Computed values

OFR2 run on InBNAs (space group R3m), strained +1.5% in shear between [1-100] and [0001] finished: density of states within about 0.2 eV of the Fermi energy = 0.035 states/eV per atom, strain energy per atom = 0.492 meV atom⁻¹, shearing stress (τ) = 0.683 GPa
PET-MAD-S 1.6 (machine-learned potential) run on Hf2GaBi3 (space group P-4m2), (001)-plane biaxial strain: -3% finished: strain energy per atom = 21.46 meV atom⁻¹, mean in-plane normal stress in the tension-positive convention = -5.183 GPa
DFT-r2SCAN run on MgMoRuIr (space group F-43m) (remark: without LO-TO splitting) finished: ω_max(Γ) = 340 cm^-1
TM run on Au3VTe4 (space group P-43m), keeping the Ag3VTe4 lattice finished: calculated lowest direct band-gap energy E_dir = 0.774 eV
DFT-HSE06 run on Ca2BiSbO6 (space group R-3) finished: lowest Γ-point phonon frequency excluding acoustic modes (imaginary reported as negative) = 123.9 cm^-1
DFT-HSE06 run on YPt2Al3 (space group P6/mmm) finished: elastic stiffness constant C33 = 327.1 GPa, elastic stiffness constant C44 = 81.16 GPa, Poisson's ratio (Voigt–Reuss–Hill average) = 0.260, longitudinal sound velocity vl (polycrystalline) = 5.258 km s⁻¹, aggregate shear-wave velocity VS = 2.995 km s⁻¹, Debye temperature (elastic) = 382.4 K
rev-vdW-DF2 run on Sc3AsS2 (space group P-3m1) finished: formation energy from the elements = -1.93 eV/atom
DFT-r2SCAN run on Al2CO (space group I-42d) finished: orientationally averaged effective hole mass (harmonic average) = 1.310 mₑ
DFT-r2SCAN run on YRhNiB2C (space group I-4m2) finished: electrical resistivity at 300 K = 13.7 μΩ-cm
DFT-r2SCAN run on In2SnS (space group I-42d) finished: lowest Γ-point phonon frequency excluding acoustic modes (imaginary reported as negative) = 42.50 cm^-1
HSEsol run on AgCd2AlTe4 (space group I-42m), external pressure of 1.5 GPa (remark: without LO-TO splitting) finished: ω_max(Γ) = 322 cm^-1
DFT-r2SCAN run on Cd2Zn2STe3 (space group P3m1) finished: calculated VBM–CBM gap = 0.48 eV